At the GGA-PBEsol level, hexagonal Al$_{2}$Ag$_{3}$Au$_{3}$ (P$\bar{6}$2m) shows an incompressibility of 134 GPa.

According to MACE-MPA-0 (machine-learned potential), trigonal Zr$_{3}$Sc$_{2}$N$_{4}$ (P$\bar{3}$m1) (remark: doubtful: the cell is unstable against strain in DFT) has an incompressibility of 173 GPa.

According to GGA-PBEsol, Fe3Pt2Ni7 (P-4m2) has an incompressibility of 233 GPa.

At the GGA-PBEsol level, monoclinic BiCu$_{2}$Sr$_{2}$Sb (C2/m) shows an incompressibility of 50 GPa.

According to rVV10, rhombohedral Sn$_{2}$VSe$_{6}$ (R$\bar{3}$) (remark: not the ground state; doubtful) has an incompressibility of 41 GPa.

According to SevenNet-l3i5 (machine-learned potential), Au4Ag3Cd2 (C2/m) has an incompressibility of 100 GPa.

According to GGA-PBEsol, trigonal LuYN$_{2}$ (P$\bar{3}$m1) has an incompressibility of 177 GPa.

At the r²SCAN level, tetragonal ZrHfSr$_{2}$O$_{6}$ (P4/m) shows an incompressibility of 164 GPa.

At the MACE-MPA-0 (machine-learned potential) level, tetragonal Pd$_{3}$Hf$_{5}$ (P4/mmm) shows an incompressibility of 144 GPa.

According to SevenNet-l3i5 (machine-learned potential), rhombohedral Mn$_{3}$CrTa$_{2}$ (R$\bar{3}$m) has an incompressibility of 210 GPa.

At the r²SCAN level, tetragonal SnGa$_{2}$MgAs$_{4}$ (I$\bar{4}$2m) shows an incompressibility of 62 GPa.

According to r²SCAN, hexagonal Ru$_{3}$Ge (P6$_{3}$/mmc) has an incompressibility of 272 GPa.

At the GGA-PBEsol level, tetragonal RhIrLa$_{2}$B$_{2}$N$_{2}$ (P$\bar{4}$m2) shows an incompressibility of 190 GPa.

According to EAM (force field), rhombohedral Cu$_{3}$Ag$_{5}$ (R$\bar{3}$m) has an incompressibility of 118 GPa.

At the PBEsol+D3 level, CsLiBr2 (Immm) shows an incompressibility of 16 GPa.

According to MACE-MPA-0 (machine-learned potential), tetragonal PtCo$_{4}$Ru$_{2}$GeSi$_{4}$ (I4mm) has an incompressibility of 205 GPa.

At the PET-OMat-S (machine-learned potential) level, cubic PdPtHfMg (F$\bar{4}$3m) shows an incompressibility of 142 GPa.

At the PET-MAD-S 1.6 (machine-learned potential) level, monoclinic Sr$_{2}$N$_{2}$F (C2/c) shows an incompressibility of 53 GPa.

According to PET-OMat-S (machine-learned potential), AlIn2As3 (Cmc21) has an incompressibility of 54 GPa.

According to MACE-MPA-0 (machine-learned potential), orthorhombic W$_{4}$TaTi$_{3}$ (Cmm2) has an incompressibility of 187 GPa.

According to SevenNet-l3i5 (machine-learned potential), tetragonal FeMoBaP$_{2}$ (I$\bar{4}$m2) has an incompressibility of 69 GPa.

According to GGA-PBEsol, CaCr2B6 (Immm) has an incompressibility of 223 GPa.

According to PET-OMAD-S (machine-learned potential), orthorhombic Zn$_{2}$LaGeC (Cmcm) has an incompressibility of 89 GPa.

According to GGA-PBEsol, monoclinic Zr$_{5}$NO$_{2}$ (C2/c) has an incompressibility of 187 GPa.

According to rVV10, monoclinic ordered GaSe$_{0.75}$S$_{0.25}$ (C2/m) has an incompressibility of 32 GPa.

According to PET-MAD-S 1.6 (machine-learned potential), orthorhombic Nb$_{2}$TiC (Pmn2$_{1}$) has an incompressibility of 162 GPa.

According to PET-OMat-S (machine-learned potential), cubic GaCo$_{4}$Se$_{8}$ (F$\bar{4}$3m) has an incompressibility of 60 GPa.

At the EAM (force field) level, Ti2Ta2Co4Al5Ni3 (Cm) shows an incompressibility of 128 GPa.

At the SevenNet-l3i5+D3(BJ) (machine-learned potential) level, monoclinic ZrKSe$_{2}$F (P2$_{1}$/m) shows an incompressibility of 23 GPa.

According to GGA-PBEsol, tetragonal CuNiRu$_{2}$ (P4/mmm) has an incompressibility of 262 GPa.

According to PET-OMat-S+D3(BJ) (machine-learned potential), monoclinic InAgSTe (Cc) has an incompressibility of 45 GPa.

According to GGA-PBEsol, orthorhombic Cu$_{5}$Sc$_{6}$Mg (Cmmm) has an incompressibility of 87 GPa.